compound	symmetry	case	theory	result
IrSi	Pnma	on the lattice of NiSi	optB86b-vdW	N(E) within ~0.2 eV of EF 0.493 states/eV per atom
omega-phase titanium	-	strained +0.75% in shear between [11-20] and [0001]	WC	N(E) within ~0.2 eV of EF 0.971 states/eV per atom; mean Fermi speed 2.296 10⁵ m/s